Simulation summary

the gas-phase dissociation CHF2CHF → CHF=CHF + F (parent molecule: 1,2,2-trifluoroethyl radical) was studied in B2GP-PLYP-D3(BJ)//ωB97X-D3(BJ) (remark: not checked against measurements), where its bond dissociation energy D_0 equals 2.38 eV.

the gas-phase dissociation InMe(OAc) → In(OAc) + CH3 was studied in PBE0-D3(BJ)//ωB97X-D3(BJ) (remark: not checked against measurements), where its bond dissociation energy D_0 equals 0.75 eV.

the reaction FCN(g) → CN(g) + F(g) (parent molecule: cyanogen fluoride) was studied in r²SCAN-D4//ωB97X-D3(BJ) (remark: not checked against measurements), where its bond dissociation energy D_0 equals 5.29 eV.

Within B2GP-PLYP-D3(BJ)//ωB97X-D3(BJ), the gas-phase dissociation Ru(allyl)I(CO) → Ru(allyl)(CO) + I (remark: not checked against measurements) is found to have a bond dissociation energy D_0 of 3.13 eV.

the gas-phase dissociation InEt → In + C2H5 was studied in B2GP-PLYP-D3(BJ)//ωB97X-D3(BJ) (remark: not checked against measurements), where its bond dissociation energy D_0 equals 1.94 eV.

Within r²SCAN-D4//ωB97X-D3(BJ), the gas-phase dissociation Fe(chd)(CO)2 → Fe(chd)(CO) + CO (chd: 1,3-cyclohexadiene) (remark: not checked against measurements; a ground state's spin is unsure) is found to have a bond dissociation energy D_0 of 1.77 eV.

the reaction TaOBr2(g) → TaBr2(g) + O(g) was studied in ωB97M-V//ωB97X-D3(BJ) (remark: not checked against measurements; a ground state's spin is unsure), where its bond dissociation energy D_0 equals 8.06 eV.

the reaction W(O)H(g) → WO(g) + H(g) was studied in CCSD(T)//ωB97X-D3(BJ) (remark: not checked against measurements; some of this molecule's thresholds have a large triples correction; a ground state's spin is unsure), where its bond dissociation energy D_0 equals 2.58 eV.

Within B2GP-PLYP-D3(BJ)//ωB97X-D3(BJ), the gas-phase dissociation Cu(acac)(OH2) → Cu(OH2) + acac (acac: acetylacetonato) (remark: not checked against measurements) is found to have a bond dissociation energy D_0 of 4.05 eV.

Within PBE0-D3(BJ)//ωB97X-D3(BJ), the reaction AsFCl(g) → AsCl(g) + F(g) (remark: not checked against measurements) is found to have a bond dissociation energy D_0 of 4.28 eV.

Within r²SCAN-D4//ωB97X-D3(BJ), the reaction SiHFI2(g) → SiFI2(g) + H(g) (remark: not checked against measurements) is found to have a bond dissociation energy D_0 of 3.51 eV.

the gas-phase dissociation SiCl2(OiPr) → SiCl2 + OiPr was studied in B2GP-PLYP-D3(BJ)//ωB97X-D3(BJ) (remark: not checked against measurements), where its bond dissociation energy D_0 equals 3.22 eV.

Within ωB97M-V//ωB97X-D3(BJ), the reaction ReOF2(g) → ReF2(g) + O(g) (remark: not checked against measurements) is found to have a bond dissociation energy D_0 of 6.78 eV.

Within B2GP-PLYP-D3(BJ)//ωB97X-D3(BJ), the gas-phase dissociation AlMe(OH)2 → AlMe(OH) + OH (remark: not checked against measurements) is found to have a bond dissociation energy D_0 of 5.52 eV.

the gas-phase dissociation MgCl(OMe) → MgCl + OCH3 was studied in B2GP-PLYP-D3(BJ)//ωB97X-D3(BJ) (remark: not checked against measurements), where its bond dissociation energy D_0 equals 4.03 eV.

Within PBE0-D3(BJ)//ωB97X-D3(BJ), the gas-phase dissociation Nb(NH2)3 → Nb(NH2)2 + NH2 (remark: not checked against measurements) is found to have a bond dissociation energy D_0 of 3.81 eV.

Within PBE0-D3(BJ)//ωB97X-D3(BJ), the gas-phase dissociation GeEt3Cl → GeEt2Cl + C2H5 (remark: not checked against measurements) is found to have a bond dissociation energy D_0 of 3.12 eV.

Within B2GP-PLYP-D3(BJ)//ωB97X-D3(BJ), the gas-phase dissociation RuF → Ru + F (remark: not checked against measurements; includes a large, rough spin-orbit shift; an atom's spin-orbit lowering may be too small) is found to have a bond dissociation energy D_0 of 4.26 eV.

the gas-phase dissociation Ga(OH)3 → Ga(OH)2 + OH was studied in CCSD(T)//ωB97X-D3(BJ) (remark: not checked against measurements), where its bond dissociation energy D_0 equals 4.46 eV.

Within ωB97M-V//ωB97X-D3(BJ), vapor-phase GeH3(CF3) splitting into neutral GeH3 and CF3 fragments (remark: not checked against measurements) is found to have a bond dissociation energy D_0 of 3.31 eV.

Within PBE0-D3(BJ)//ωB97X-D3(BJ), the gas-phase dissociation tBu-dad → (CH3)2CNCHCHNC(CH3)3 + CH3 (parent molecule: 1,4-di-tert-butyl-1,4-diazabutadiene) (remark: not checked against measurements) is found to have a bond dissociation energy D_0 of 2.62 eV.

the gas-phase dissociation AlHI2 → AlI2 + H was studied in PBE0-D3(BJ)//ωB97X-D3(BJ) (remark: not checked against measurements), where its bond dissociation energy D_0 equals 3.18 eV.

the gas-phase dissociation BMeBr2 → BMeBr + Br was studied in PBE0-D3(BJ)//ωB97X-D3(BJ) (remark: not checked against measurements), where its bond dissociation energy D_0 equals 4.35 eV.

the reaction InFBr(g) → InBr(g) + F(g) was studied in CCSD(T)//ωB97X-D3(BJ) (remark: not checked against measurements), where its bond dissociation energy D_0 equals 2.72 eV.